DFT results

Crystal; Space group; Theory; Result
MgFe4Ge6; I-42m; r2SCAN; "largest sphere-integrated spin magnetic moment 1.58 μ_B; energy by which the best altermagnetic configuration is favored over the best non-altermagnetic one -39 meV per magnetic atom"
Zr10FeSb5; I422; r2SCAN; largest sphere-integrated spin magnetic moment 2.78 μ_B
Co4Sb3As; Pmm2; r2SCAN; "largest sphere-integrated spin magnetic moment 0.97 μ_B; energy by which the best altermagnetic configuration is favored over the best non-altermagnetic one -3.5 meV per magnetic atom"
TiTa2Te4Se2; P3m1; r2SCAN+rVV10; largest sphere-integrated spin magnetic moment 0.44 μ_B